{"compound": "NiMoF6", "space_group": "R-3, #148", "method": "SOGGA", "computed band gap [eV]": 0.00}